Computed values

CdCN2 (space group I-42d), (110) surface, 13.8 Å film
functional: HSE06
calculated smallest direct gap: 3.937 eV